{"compound": "In5Ga2P5As2", "space_group": "R3m", "system": "at 3 GPa", "method": "DFT-HSE06", "lowest optical phonon at the zone centre (negative if imaginary) [cm⁻¹]": 31.05}
{"compound": "HfZr5Ga3N3", "space_group": "Cm", "method": "DFT-HSE06", "volume [Å³ per atom]": 15.9}
{"compound": "CoPtBr6", "space_group": "R-3", "method": "PET-OMat-S (machine-learned potential)", "bulk modulus [GPa]": 28}
{"compound": "CoSb3", "space_group": "Im-3", "method": "DD-RSH-CAM", "calculated smallest direct gap [eV]": 1.065, "lab value": "band gap 0.04 eV (skutterudite, single crystal, Shubnikov-de Haas)"}
{"compound": "AgIn2AsS2", "space_group": "I-4m2", "method": "DFT-r2SCAN", "formation energy [eV per atom]": -0.49}
{"compound": "Ba2RuZnN", "space_group": "P4/mmm", "method": "SevenNet-l3i5 (machine-learned potential)", "remark": "doubtful: it relaxed to a cell whose proportions differ from the given one's by over 8%", "bulk modulus [GPa]": 53}
{"compound": "TiV2S3Se3", "space_group": "P3m1", "method": "rVV10", "net magnetic moment [μB per atom]": 0.22}
{"compound": "KLaSnF6", "space_group": "P3", "method": "DFT-PBEsol", "hole mass (harmonic mean over directions) [m_e]": 2.403, "shear modulus (Hill average) [GPa]": 21.09, "Young's modulus (Hill average) [GPa]": 55.70, "elastic constant C11 [GPa]": 73.32, "elastic constant C12 [GPa]": 40.33}
{"compound": "KCu3Se2", "space_group": "P-3m1", "method": "DFT-PBEsol", "remark": "without LO-TO splitting", "highest zone-center phonon frequency [cm⁻¹]": 342}
{"compound": "ScRh2NiB", "space_group": "P4/mmm", "system": "+1.5% biaxial strain in the (110) plane", "method": "DFT-PBEsol", "remark": "without LO-TO splitting", "highest zone-center phonon frequency [cm⁻¹]": 593}
{"compound": "Nb2WMo", "space_group": "P4/mmm", "method": "DFT-PBEsol", "lowest optical phonon at the zone centre (negative if imaginary) [cm⁻¹]": 129.7, "resistivity from phonons at 300 K (in the basal plane) [μΩ cm]": 4.351, "resistivity from phonons at 300 K (along c) [μΩ cm]": 4.522, "electron-phonon coupling constant λ": 0.283, "electrons' mean free path at 300 K [nm]": 16.18}
{"compound": "LaBN2", "space_group": "R-3m", "system": "-1.5% biaxial strain in the (10-10) plane", "method": "DFT-PBEsol", "remark": "without LO-TO splitting", "highest zone-center phonon frequency [cm⁻¹]": 1705}
{"compound": "Sr2MnSnO6", "space_group": "I4/m", "system": "-2.4% biaxial strain in the (001) plane", "method": "AK13", "net magnetic moment [μB per atom]": 0.30}
{"compound": "Y2InSc3O6", "space_group": "C2/m", "method": "DFT-r2SCAN", "volume [Å³ per atom]": 16.2}
{"compound": "ScZr2MgN", "space_group": "P4/mmm", "system": "+2.4% biaxial strain in the (001) plane", "method": "HISS", "remark": "without LO-TO splitting", "highest zone-center phonon frequency [cm⁻¹]": 547}
{"compound": "CdHg4STe4", "space_group": "Imm2", "system": "on the lattice of MgHg4STe4", "method": "DFT-r2SCAN", "remark": "without LO-TO splitting", "highest zone-center phonon frequency [cm⁻¹]": 237}
{"compound": "Hg3BeSe2Te2", "space_group": "Pmm2", "method": "DFT-PBEsol", "remark": "without LO-TO splitting", "highest zone-center phonon frequency [cm⁻¹]": 449}
{"compound": "monoclinic AgCNS", "method": "DFT-r2SCAN", "remark": "doubtful: it relaxed to a cell whose proportions differ from the given one's by over 8%", "calculated smallest direct gap [eV]": 2.959}
{"compound": "Sn2Sb3As3", "space_group": "Fmm2", "method": "DFT-PBEsol", "remark": "doubtful: the cell and its end members may not have kept one structure", "energy of mixing from SnSb3 and SnAs3 in the Pmm2 structure [meV/atom]": -9.039}
{"compound": "MnFe2Sn3", "space_group": "Cmmm", "method": "AM05", "calculated band gap [eV]": 0.00}
{"compound": "Zn4Si", "space_group": "I4/m", "method": "HISS", "lowest optical phonon at the zone centre (negative if imaginary) [cm⁻¹]": 102.7}
{"compound": "BeS", "space_group": "Fm-3m", "method": "GW (G0W0 from r2SCAN)", "calculated smallest direct gap [eV]": 5.298}
{"compound": "Ru3GeSi2", "space_group": "P4/mmm", "method": "LAK", "remark": "doubtful: it includes the strain energy of another functional's geometry", "formation energy [eV per atom]": -0.45}
{"compound": "Ta3Ge2Sn", "space_group": "P3m1", "method": "HSE12", "calculated band gap [eV]": 0.00}